Computed values

DFT-PBE run on GeGa2Te4 (I-4m2), on the lattice of GeSb2Te4 finished: density of states within about 0.2 eV of the Fermi energy = 0.643 states/eV per atom
DFT-PBEsol run on orthorhombic Ta₂Mo₃Co₃ intermetallic (Amm2, no. 38), pressurized to 3 GPa finished: density of states within about 0.2 eV of the Fermi energy = 1.215 states/eV per atom
SevenNet-l3i5 (machine-learned potential) run on trigonal InBN₂ (P3m1, no. 156) finished: V/N = 10.8 Å3/atom
PET-OMAD-S (machine-learned potential) run on orthorhombic hafnium tungsten silicide (HfW₂Si₆) (C222, no. 21) finished: bulk modulus B_0 = 186 GPa
PET-OMat-S (machine-learned potential) run on monoclinic Ta₆CN₂ (C2/m, no. 12) finished: minimum optical phonon frequency ω_min at the Γ point (imaginary modes negative) = 81.82 cm-1
MACE-MPA-0 (machine-learned potential) run on YIn3O6 (R3) finished: V/N = 13.7 Å3/atom
MACE-MPA-0 (machine-learned potential) run on monoclinic indium gallium aluminum nitride (In₂GaAl₃N₆) (Cm, no. 8), -1.2% (001) biaxial strain finished: energy difference ΔE with respect to the unstrained lattice = 3.269 meV per atom, half-trace of the in-plane stress tensor (compression negative) = -3.599 GPa
SCAN run on tetragonal Zn₂PbPAs (P4mm, no. 99) finished: V/N = 23.2 Å3/atom
DFT-PBE run on rock-salt InN (Fm-3m, no. 225), constrained to the HfN lattice finished: Voigt–Reuss–Hill shear modulus = 132.9 GPa, Hill-averaged Young's modulus = 341.4 GPa, c11 = 442.4 GPa, c12 = 175.6 GPa, c44 = 132.5 GPa
EAM (force field) run on orthorhombic CoNiCu₂ intermetallic (Pmm2, no. 25), +2% strain along [100], no Poisson relaxation finished: energy difference ΔE with respect to the unstrained lattice = 3.387 meV per atom, applied uniaxial stress (σ > 0 for tension) = 4.479 GPa
DFT (LDA) run on ZrSn3S3Se5 (P3m1) finished: V/N = 23.2 Å3/atom
MACE-MPA-0 (machine-learned potential) run on tetragonal InSi₂TaO₈ (I-4m2, no. 119) finished: bulk modulus B_0 = 213 GPa
DFT-PBE run on Ga6PNAs3Sb (Cm), +0.5% biaxial strain in the (010) plane finished: density of states within about 0.4 eV of the Fermi energy = 0.089 states/eV per atom, energy difference ΔE with respect to the unstrained lattice = 0.505 meV per atom, half-trace of the in-plane stress tensor (compression negative) = 0.690 GPa
DFT-r2SCAN run on monoclinic tantalum niobium nitride (Ta₅NbN₆) (Cm, no. 8), pressurized to 20 GPa finished: density of states within about 0.4 eV of the Fermi energy = 0.091 states/eV per atom
vdW-DF-C09 run on tetragonal tungsten molybdenum oxide (W₃MoO₁₂) (P4mm, no. 99) finished: V/N = 13.9 Å3/atom
PET-MAD-S 1.6 (machine-learned potential) run on monoclinic hafnium titanium iridium silicide (HfTiIr₂Si₄) (Pm, no. 6) finished: bulk modulus B_0 = 127 GPa